{"compound": "In-Ga-Zn oxide (amorphous, 4:1:1 metal atomic ratio)", "system": "O atom (bonded to 4 In; 2.75 Å from the defect) at an O vacancy holding two H (charge +2; as one H on metal and a hydroxyl; the missing O was bonded to 3 In and 1 Zn; nearest metals In at 2.1 Å, In at 2.3 Å, Zn at 2.3 Å, In at 2.6 Å and Ga at 3.3 Å)", "method": "r2SCAN", "remark": "not checked against measurements; a learned potential made the glass; without the cell's charged background, about 0.2 eV higher per unit of positive charge; with the core hole its sign may differ", "initial-state O 1s binding-energy shift (relative to its element's mean in the defect-free film) [eV]": 0.14, "initial-state O 1s binding-energy shift (relative to the same atom without the defect) [eV]": 0.31}
{"compound": "amorphous Ga-Zn oxide (Ga:Zn = 2:1)", "system": "O atom (bonded to 1 Ga and 2 Zn; 3.25 Å from the defect) at interstitial H (charge -1; as H on metal; nearest metals Ga at 1.6 Å, Zn at 2.1 Å, Zn at 2.8 Å, Ga at 2.9 Å and Zn at 3.5 Å)", "method": "r2SCAN", "remark": "not checked against measurements; a learned potential made the glass; usually not the lowest form at this charge; includes a lasting rearrangement of the glass; without the cell's charged background, about 0.2 eV higher per unit of positive charge; with the core hole its sign may differ", "initial-state O 1s binding-energy shift (relative to its element's mean in the defect-free film) [eV]": -0.59, "initial-state O 1s binding-energy shift (relative to the same atom without the defect) [eV]": -0.07}